DD-PBE0 on HSE06 geometries gives Tc on Zr's site in monoclinic ZrO2 in P21/c (charge -1, spin 1, about C1 symmetry, nucleus: Zr with 7 O at 2.06 to 2.28 Å, 3.34 Å from the atom with the most spin) a Voronoi atomic spin population ρ of 0.005 electrons.

r2SCAN meta-GGA gives AlSb (F-43m) with a substitutional zinc concentration of 1.1×10²¹ cm⁻³ (6.25% of the aluminum sublattice) (neutral dopants in a periodic supercell, lattice constants fixed at the undoped r2SCAN+rVV10 values, without SOC) (remark: not checked against measurements) a free-hole density normalized to the dopant density (p/N_dop) of 1.